DFT results

Calculations on Ti2V3CN4 (P-6m2, hexagonal) with rev-vdW-DF2 yield a cell volume per atom of 9.2 Å^3/atom.